## tantalum carbide Ta$_{4}$C$_{3}$ (R3m), neutral tantalum vacancy (V$_{Ta}$) (site 4 of 4), 28-atom cell, C-rich
WC results
remark: doubtful: it includes the strain energy of another functional's geometry
formation energy: 4.41 eV

## elpasolite Cs$_{2}$KScCl$_{6}$(110) surface, 15.7 Å film
DFT (LDA) results
electron affinity: 3.02 eV